gas-phase dissociation TaCl3(NMe2) → TaCl2(NMe2) + Cl by ωB97M-V//ωB97X-D3(BJ) (remark: not checked against measurements; a ground state's spin is unsure; spin-contaminated) -> BDE(0 K) 4.56 eV
pristine Rh(111), Cl atom (in Cl5W; bonded to W) of reacted WCl6 (split into Cl5W (on Rh) and Cl (on Rh)), surface coverage 1.01 nm⁻² by RPBE ΔSCF on r2SCAN+rVV10 geometries (remark: its lab check passed, but had no case like this; other products may be lower; a charge-transfer final state, so the main line may lie higher) -> binding energy of the Cl 2p3/2 photoemission line (zero at the Fermi level, calibrated using one measured line) 197.74 eV
inelastic electron–InOBr collision yielding the anion Br⁻ and an InO⁺ cation made of loosely bound fragments in the gas phase by r2SCAN-D4//ωB97X-D3(BJ) (remark: not checked against measurements) -> thermochemical threshold Eth(0 K) 8.69 eV
SiCl4 adspecies on the Si termination of NbSi2(10-12) by rev-vdW-DF2 (remark: this method missed its lab check on binding energies) -> harmonic ΔG_ads at 200 °C, 10 Pa 0.77 eV, harmonic ΔG_ads at 300 °C, 10 Pa 1.00 eV, harmonic ΔG_ads at 400 °C, 10 Pa 1.22 eV
β-Ga2O3 (space group C2/m) doped with 3.2×10²¹ cm⁻³ Ge (8.33% substitution on the Ga sublattice), r2SCAN cell dimensions of the dopant-free crystal, periodic neutral dopants on 4-coordinate sites with O ligands, local point group m, spin-orbit effects excluded by r²SCAN (remark: not checked against measurements; another form is close in energy, and other methods may prefer it) -> number of free electrons donated by each dopant atom 1
SiClCH3 adspecies on the Si termination of NiSi2(111) by r2SCAN+rVV10//rev-vdW-DF2 (remark: the same calculation in rev-vdW-DF2 missed its lab check) -> E_form using CH4, SiH4, HCl and H2 gases as references -0.93 eV
Rh2 cluster adsorbed on clean alpha-Al2O3(0001), most stable of the structures adsorbed flat by r2SCAN+rVV10 (remark: the flat form isn't level) -> minimum intra-cluster Rh-Rh bond length 2.34 Å, nearest-neighbor distance to a surface O atom 2.23 Å, Bader net charge on the supported cluster (positive = electron-deficient) -0.09 e, net Hirshfeld spin moment of the cluster 3.8 Bohr magnetons, cluster adhesion energy referenced to the unrelaxed gas-phase cluster in its supported shape (positive means bound) 3.24 eV
glassy InGaZnO4, Ga atom (bonded to 4 O; 3.24 Å from the defect) at interstitial H (charge +1; as a hydroxyl; nearest metals Ga at 2.4 Å, Ga at 2.5 Å, Zn at 2.7 Å, Ga at 3.0 Å and Ga at 3.1 Å) by r²SCAN (remark: not checked against measurements; a learned potential made the glass; without the cell's charged background, about 0.2 eV higher per unit of positive charge; with the core hole its sign may differ) -> initial-state gallium 1s core-electron binding energy minus its mean value in the film without defects 0.41 eV, ΔEB(Ga 1s, initial state) with respect to the same site in the defect-free cell 0.02 eV